| crystal | symmetry | case | functional | calculated electronic band gap [eV] |
|---|---|---|---|---|
| YGa3Al2N6 | P-4m2 | - | B3LYP | 3.29 |
| Al4N3As | Pmm2 | on the lattice of Ga4N3As | HSE06 | 0.00 |
| Sc2HfRh2 | P-3m1 | - | HSE06 | 0.00 |
| V5Ni | Cmmm | on the lattice of V5Pt | HSE06 | 0.00 |
| D019 WIr3 | - | - | vdW-DF2 | 0.00 |
| NaLiTe | P42/mmc | - | SCAN+rVV10 | 3.05 |
| NbHf2SiC4 | P3m1 | - | r²SCAN+D3(BJ) | 0.00 |
| BaAg2SnS2Se2 | C2 | - | r²SCAN | 0.66 |